Calculated properties

crystal & symmetry & method & remark & cell volume per atom [A^3/atom] \\
\hline
WMo3S8 & Pmm2 & GFN1-xTB (tight binding) & doubtful: it relaxed to a cell whose proportions differ from the given one's by over 8% & 18 \\
tetragonal MgCuAsBr & #123 & PET-OMat-S (machine-learned potential) & - & 20 \\